formula  case  functional  ΔE_elec (quartet − doublet) [eV]  electronic spin-state splitting E(S=5/2) − E(S=1/2) [eV]
gaseous MnCp(CO)2(N2)⁺  doublet, cation of: dicarbonyl(cyclopentadienyl)(dinitrogen)manganese  PBE0-D3(BJ)//ωB97X-D3(BJ)  0.42  0.59